{"compound": "one additional Cu atom in an amorphous SiO2 network carrying one OH group per six Si atoms", "system": "ground-state site in each structural model, averaged over models", "method": "HSE06 on r2SCAN geometries", "remark": "not checked against measurements; the glass is a bond-switching model", "ε(+1/+2) − E_v [eV]": 1.39, "ε(−1/+1) − E_v [eV]": 5.04}